* WMnNiAl (space group F4̄3m), +4.5% shear strain between [001] and [110]: PET-OMat-S (machine-learned potential) (remark: without LO-TO splitting) highest-frequency Γ mode without LO–TO splitting 345 1/cm
* NiSi₂ (space group Fm3̄m), +2.25% biaxial strain in the (110) plane, other dimensions held: GGA-PBEsol (remark: without LO-TO splitting) highest-frequency Γ mode without LO–TO splitting 314 1/cm